{"formula": "InGaZnO₄ (amorphous)", "case": "O atom (bonded to 1 In, 1 Ga and 2 Zn; 3.38 Å from the defect) at interstitial H (charge -1; as H on metal; nearest metals Zn at 1.6 Å, In at 1.9 Å, Zn at 2.6 Å, Ga at 3.0 Å and In at 3.3 Å)", "xc": "r²SCAN", "remark": "not checked against measurements; a learned potential made the glass; usually not the lowest form at this charge; without the cell's charged background, about 0.2 eV higher per unit of positive charge; with the core hole its sign may differ", "initial-state O 1s core-level binding energy shift relative to the O average in the defect-free film [eV]": 0.26, "ΔE_B(O 1s, initial state) with respect to the same site in the defect-free cell [eV]": -0.10}